Computed values

Within r2SCAN+U, Ca4FeGa3O10 (space group P21/c) is found to have a magnetic moment of 0.00 μB/atom.
Mn4Ni15Si (space group No. 123) was studied in r2SCAN meta-GGA, where its magnetic moment equals 1.15 μB/atom.
Within r2SCAN meta-GGA, Cu3ScO6 (space group No. 65) is found to have a magnetic moment of 0.00 μB/atom.
Within r2SCAN+U+rVV10, K3SrMn2Cl9 (space group No. 164) is found to have a magnetic moment of 0.00 μB/atom.
Within r2SCAN+U, CaMnF6 (space group No. 148) is found to have a magnetic moment of 0.38 μB/atom.
Within r2SCAN+rVV10, MnSb2S4 (space group C2/m) is found to have a magnetic moment of 0.00 μB/atom.
Within r2SCAN meta-GGA, Ca2Ru2O7 (space group Fd-3m) is found to have a magnetic moment of 0.00 μB/atom.
Within r2SCAN meta-GGA, Ac2CuAlO6 (space group No. 123) is found to have a magnetic moment of 0.00 μB/atom.
Within r2SCAN+U+rVV10, TlCaCo2Br8 (space group No. 2) is found to have a magnetic moment of 0.00 μB/atom.
Within r2SCAN meta-GGA, FePtP (space group P4/nmm) is found to have a magnetic moment of 0.00 μB/atom.
KScNpCl6 (space group No. 15) was studied in r2SCAN+U, where its magnetic moment equals 0.56 μB/atom.
Np2N2Se (space group P-3m1) was studied in r2SCAN meta-GGA, where its magnetic moment equals 0.00 μB/atom.